PET-OMat-S (machine-learned potential) predicts that Ga₃Co₄Hf (I4/mmm) has an average volume per atom of 12.8 Å3/atom.
PBEsol gives Mo₄Cr₂Nb₃ (P3̄m1) an average volume per atom of 15.1 Å3/atom.
PBEsol gives Lu2TeS (R-3m) an average volume per atom of 22.3 Å3/atom.
SCAN+rVV10 gives MoPtSe3Te (Cm) an average volume per atom of 22.5 Å3/atom.
PBEsol gives EuCa2Sn4 (Immm) an average volume per atom of 29.6 Å3/atom.
BLYP+D3 predicts that CaSr₂NSb (Imma) has an average volume per atom of 26.4 Å3/atom.
PET-OMat-S (machine-learned potential) predicts that Fe₂Ni₅Mn (I4/mmm) has an average volume per atom of 11.2 Å3/atom.
MACE-MPA-0 (machine-learned potential) predicts that ordered Rb₂K₄Sb₀.₅As₀.₅Bi (Imm2) (at 1 GPa) has an average volume per atom of 42.2 Å3/atom.